formula, space group, system, functional, result
BaLa2CoS5, I4/mcm, at 600 K, r²SCAN, lattice thermal conductivity 0.86 W/(m K); isotopically pure lattice thermal conductivity 0.86 W/(m K); lattice thermal conductivity in 100 nm grains 0.76 W/(m K); lattice thermal diffusivity 0.51 mm²/s; isochoric heat capacity 1.69 MJ/(m³ K); heat capacity weighted anharmonic linewidth percent of frequency 6.9
ZnMn2GaO6, P1, at 600 K, r²SCAN+U, lattice thermal conductivity (a) 4.5 W/(m K); lattice thermal conductivity (b) 4.6 W/(m K); lattice thermal conductivity (c) 4.2 W/(m K)
Ca3Se2S, Immm, at 300 K, r²SCAN+rVV10, lattice thermal conductivity 11 W/(m K); isotopically pure lattice thermal conductivity 12 W/(m K); lattice thermal conductivity in 100 nm grains 6.6 W/(m K); lattice thermal diffusivity 7.3 mm²/s; isochoric heat capacity 1.57 MJ/(m³ K); heat capacity weighted anharmonic linewidth percent of frequency 0.80
NiPdF6, R-3, at 600 K, r²SCAN+U, lattice thermal conductivity 5.9 W/(m K); isotopically pure lattice thermal conductivity 5.9 W/(m K); lattice thermal conductivity in 100 nm grains 4.8 W/(m K); lattice thermal diffusivity 1.8 mm²/s; isochoric heat capacity 3.33 MJ/(m³ K); heat capacity weighted anharmonic linewidth percent of frequency 4.4
BaCr2S4, Pmmn, at 300 K, r²SCAN, lattice thermal conductivity (a) 7.2 W/(m K); lattice thermal conductivity (b) 3.1 W/(m K); lattice thermal conductivity (c) 7.6 W/(m K)
alpha-nickel molybdate, -, at 600 K, r²SCAN+U, lattice thermal conductivity (a) 2.7 W/(m K); lattice thermal conductivity (b) 2.4 W/(m K); lattice thermal conductivity (c) 3.0 W/(m K)
Ca2TaN3, Cmc21, at 600 K, r²SCAN, lattice thermal conductivity (a) 5.9 W/(m K); lattice thermal conductivity (b) 6.3 W/(m K); lattice thermal conductivity (c) 9.1 W/(m K)
Mg6NiMnO8, P4/mmm, at 600 K, r²SCAN+U, lattice thermal conductivity 12 W/(m K); isotopically pure lattice thermal conductivity 12 W/(m K); lattice thermal conductivity in 100 nm grains 7.1 W/(m K); lattice thermal diffusivity 3.0 mm²/s; isochoric heat capacity 4.05 MJ/(m³ K); heat capacity weighted anharmonic linewidth percent of frequency 3.0
YCoTeO6, P-31c, at 600 K, r²SCAN+U, lattice thermal conductivity (a) 7.7 W/(m K); lattice thermal conductivity (b) 7.7 W/(m K); lattice thermal conductivity (c) 5.2 W/(m K)
α-gadolinium sesquisulfide, -, at 300 K, r²SCAN, lattice thermal conductivity (a) 2.1 W/(m K); lattice thermal conductivity (b) 3.8 W/(m K); lattice thermal conductivity (c) 1.7 W/(m K)
Cu2MgSiS4, I-42m, at 600 K, r²SCAN, lattice thermal conductivity 2.7 W/(m K); isotopically pure lattice thermal conductivity 2.7 W/(m K); lattice thermal conductivity in 100 nm grains 1.8 W/(m K); lattice thermal diffusivity 1.3 mm²/s; isochoric heat capacity 2.15 MJ/(m³ K); heat capacity weighted anharmonic linewidth percent of frequency 6.2
Cd2SeS, P3m1, at 300 K, r²SCAN+rVV10, lattice thermal conductivity 6.4 W/(m K); isotopically pure lattice thermal conductivity 6.5 W/(m K); lattice thermal conductivity in 100 nm grains 3.3 W/(m K); lattice thermal diffusivity 4.3 mm²/s; isochoric heat capacity 1.47 MJ/(m³ K); heat capacity weighted anharmonic linewidth percent of frequency 1.9
defect chalcopyrite HgAl2Se4, -, at 300 K, r²SCAN, lattice thermal conductivity (a) 2.1 W/(m K); lattice thermal conductivity (b) 2.1 W/(m K); lattice thermal conductivity (c) 2.0 W/(m K)
YNbN2, P63/mmc, at 300 K, r²SCAN, lattice thermal conductivity 84 W/(m K); isotopically pure lattice thermal conductivity 84 W/(m K); lattice thermal conductivity in 100 nm grains 34 W/(m K); lattice thermal diffusivity 33 mm²/s; isochoric heat capacity 2.58 MJ/(m³ K); heat capacity weighted anharmonic linewidth percent of frequency 0.29
Sc2Se3 (scandium(III) selenide), C2/m, at 600 K, r²SCAN, lattice thermal conductivity 2.2 W/(m K); isotopically pure lattice thermal conductivity 2.2 W/(m K); lattice thermal conductivity in 100 nm grains 1.7 W/(m K); lattice thermal diffusivity 1.3 mm²/s; isochoric heat capacity 1.69 MJ/(m³ K); heat capacity weighted anharmonic linewidth percent of frequency 3.4
La2BiInO7, Imma, at 600 K, r²SCAN, lattice thermal conductivity 2.6 W/(m K); isotopically pure lattice thermal conductivity 2.6 W/(m K); lattice thermal conductivity in 100 nm grains 2.0 W/(m K); lattice thermal diffusivity 0.98 mm²/s; isochoric heat capacity 2.65 MJ/(m³ K); heat capacity weighted anharmonic linewidth percent of frequency 6.3